Simulation summary

InGaZnO4 in the amorphous phase, Ga atom (bonded to 4 O; to 5 O without the defect; 2.27 Å from the defect) at an O vacancy holding one H (charge +1; as H on metal; the missing O was bonded to 3 In and 1 Ga; nearest metals In at 2.2 Å, Ga at 2.3 Å, In at 2.3 Å, In at 2.7 Å and Ga at 3.6 Å) by LAK on r²SCAN geometries (remark: such values missed their lab check; a learned potential made the glass) -> quadrupole interaction constant C_Q of the ⁷¹Ga nucleus 3.6 MHz
amorphous 1:1:2 indium-gallium-zinc oxide, Zn atom (bonded to 5 O; to 4 O without the defect; 2.65 Å from the defect) at interstitial H (charge +1; as a hydroxyl; nearest metals Zn at 2.5 Å, Zn at 2.6 Å, In at 2.7 Å, In at 2.8 Å and Ga at 2.9 Å) by r2SCAN meta-GGA (remark: such values missed their lab check; a learned potential made the glass; includes a lasting rearrangement of the glass) -> ⁶⁷Zn quadrupolar coupling constant C_Q -30.8 MHz, EFG asymmetry parameter η 0.58
Si(110):H, one H on each top Si atom, after substituting Cl for 0.8 H per nm², in-plane supercell area: 1.25 nm2 by r²SCAN+rVV10 -> broken backbonds per supercell 0.0
W(NtBu)2(NMe2)2 adsorbed on dried amorphous SiO2, with strained, exposed Si and 1.4 free OH per nm², molecular adsorbate, areal density 0.34 nm⁻² by ωB97M-V//r²SCAN+rVV10 (remark: the same calculation in r2SCAN+rVV10 missed its lab check; one small patch, and a learned potential made the glass; the surface is metastable, as it has a lower form) -> E_slab+ads − E_slab − E_ads,free -3.43 eV